SiOCH model surface of methylated a-SiO2 (2.8 Si-CH3/nm², 1.4 OH/nm²), reaction O-H* + Si2H6 → O-SiH3* + SiH4, 1.45 nm² supercell, gas pressure 10 Pa by transition-state theory on optB88-vdW//r2SCAN+rVV10 (remark: r2SCAN+rVV10 missed its lab check on sticking probabilities; one patch of a glass that a learned potential made; the slab may have a lower form; with estimated vibrations) => base-10 logarithm of the unimolecular rate constant from the adsorbed state in s⁻¹ at 250 °C -5.9
Si(100)-(2×1), with one H on each dimer atom, reaction Si-H* + HfCp(NMe2)3 → Si-NMe2* + HfH(C5H5)(NMe2)2 (HfCp(NMe2)3 = (cyclopentadienyl)tris(dimethylamido)hafnium), 1.18 nm² cell, gas at 10 Pa by transition-state theory on rev-vdW-DF2//r2SCAN+rVV10 (remark: this method missed its lab check on sticking probabilities; a lower path may exist; with estimated vibrations) => base-10 logarithm of the unimolecular rate constant from the adsorbed state in s⁻¹ at 250 °C 1.9
hydroxylated m-ZrO2(-111) with 4.5 bridging OH/nm², reaction O-[C4H12NSi]* + Ru(EtCp)2 → O-Ru(EtCp)* + [C4H12NSi]EtCp* (Ru(EtCp)2 = bis(ethylcyclopentadienyl)ruthenium) at a full inhibitor layer of bis(dimethylamino)dimethylsilane (bound by SiMe2(NMe2)2 + H* → SiC4H12N* + C2H7N; 2.3 per nm²), less one molecule per cell,, 1.33 nm² supercell, gas pressure 10 Pa by transition-state theory on ωB97M-V//r2SCAN+rVV10 (remark: not checked against measurements; from a constrained structure, not a true saddle; with estimated vibrations) => base-10 logarithm of the unimolecular rate constant from the adsorbed state in s⁻¹ at 250 °C -58.3
bare W(110), reaction BuNH2 → C4H10N* + H* (by N-H scission; BuNH2 = butylamine), 1.13 nm² cell, gas at 10 Pa by transition-state theory on rev-vdW-DF2//r2SCAN+rVV10 (remark: this method missed its lab check on sticking probabilities; with estimated vibrations) => base-10 logarithm of the unimolecular rate constant from the adsorbed state in s⁻¹ at 250 °C 5.1
OH-terminated amorphous Al2O3 (7.2 OH nm⁻²), reaction O-H* + Mo(PhEt)2 → O-Mo(PhEt)(PhEt·H)* (Mo(PhEt)2 = bis(ethylbenzene)molybdenum) at a full inhibitor layer of acetylacetone (enol) (bound by Hacac + OH* → C5H7O2* + H2O; 3.6 per nm²), 1.11 nm² supercell, gas pressure 10 Pa by transition-state theory on optB88-vdW//r2SCAN+rVV10 (remark: not checked against measurements; a higher saddle may lie on the way; crowded by its periodic images; one patch of a glass that a learned potential made; the slab has a lower form; with estimated vibrations) => base-10 logarithm of the unimolecular rate constant from the adsorbed state in s⁻¹ at 250 °C -32.4
Si0.5Ge0.5(100), with OH on each dimer's Si and H on its Ge, on alternate sides of the row, reaction Ge-H* + SiMe3(NMe2) → Ge-SiMe3* + HNMe2 (SiMe3(NMe2) = (dimethylamino)trimethylsilane), 1.22 nm² supercell, gas pressure 10 Pa by transition-state theory on optB88-vdW//r2SCAN+rVV10 (remark: r2SCAN+rVV10 missed its lab check on sticking probabilities; one random arrangement of the alloy; with estimated vibrations) => base-10 logarithm of the unimolecular rate constant from the adsorbed state in s⁻¹ at 250 °C -0.4
bare Cu(111) surface, reaction Hf(NMe2)4 → Hf(NMe2)3* + NMe2* (Hf(NMe2)4 = tetrakis(dimethylamido)hafnium) at a full inhibitor layer of 3-hexyne (bound by hexyne → C6H9* + ½ H2; 2.7 per nm²), less one molecule per cell,, 1.48 nm² supercell, gas pressure 10 Pa by transition-state theory on optB88-vdW//r2SCAN+rVV10 (remark: not checked against measurements; an unconfirmed saddle; the inhibitors move aside, over an unknown barrier; with estimated vibrations) => base-10 logarithm of the unimolecular rate constant from the adsorbed state in s⁻¹ at 250 °C -8.4
clean (001) surface of C54-type TiSi2, reaction RuCpEt(CO)2 → Ru(C5H5)Et(CO)* + CO* (RuCpEt(CO)2 = dicarbonyl(cyclopentadienyl)(ethyl)ruthenium), 1.57 nm² supercell, gas pressure 10 Pa by transition-state theory on rev-vdW-DF2//r2SCAN+rVV10 (remark: this method missed its lab check on sticking probabilities; a higher saddle may lie on the way; includes a rearrangement of the surface; other bonds change too; the adsorbed molecule has a nearly broken bond; the slab has a lower form) => base-10 logarithm of the unimolecular rate constant from the adsorbed state in s⁻¹ at 250 °C 11.6
OH-terminated amorphous HfO2 (6.7 OH nm⁻²), reaction [C4H9S]* + Hf(OtBu)4 → OtBu* + [C4H9S]Hf(OtBu)3 (Hf(OtBu)4 = tetrakis(tert-butoxo)hafnium) at a full inhibitor layer of butanethiol (bound by BuSH + OH* → C4H9S* + H2O; 3.3 per nm²), 1.19 nm² supercell, gas pressure 10 Pa by transition-state theory on ωB97M-V//r2SCAN+rVV10 (remark: not checked against measurements; crowded by its periodic images; from a constrained structure, not a true saddle; one patch of a glass that a learned potential made; with estimated vibrations) => base-10 logarithm of the unimolecular rate constant from the adsorbed state in s⁻¹ at 250 °C -6.0
bare TiN(100), reaction RuCp2 → Ru(C5H5)* + C5H5* (RuCp2 = bis(cyclopentadienyl)ruthenium), 1.16 nm² cell, gas at 10 Pa by transition-state theory on optB88-vdW//r2SCAN+rVV10 (remark: r2SCAN+rVV10 missed its lab check on sticking probabilities; a structure isn't fully relaxed; with estimated vibrations) => base-10 logarithm of the unimolecular rate constant from the adsorbed state in s⁻¹ at 250 °C -6.8
bare Mo(110), reaction benzotriazole → C6H4N3* + H* (by N-H scission), 1.12 nm² cell, gas at 10 Pa by transition-state theory on optB88-vdW//r2SCAN+rVV10 (remark: r2SCAN+rVV10 missed its lab check on sticking probabilities; with estimated vibrations) => base-10 logarithm of the unimolecular rate constant from the adsorbed state in s⁻¹ at 250 °C 4.8
amorphous Si3N4 with surface densities of 4.3 NH2 and 4.3 NH per nm², reaction [C5HF6O2]* + HfCl4 → Cl* + [C5HF6O2]HfCl3 at a full inhibitor layer of hexafluoroacetylacetone (enol) (bound by Hhfac + NH2* → C5HO2F6* + NH3; 1.7 per nm²), less one molecule per cell,, 1.16 nm² supercell, gas pressure 10 Pa by transition-state theory on rev-vdW-DF2//r2SCAN+rVV10 (remark: not checked against measurements; from a constrained structure, not a true saddle; its edge-sharing tetrahedra may be unusually reactive; one patch of a glass that a learned potential made; other bonds change too; the slab has a lower form; with estimated vibrations) => base-10 logarithm of the unimolecular rate constant from the adsorbed state in s⁻¹ at 250 °C -5.7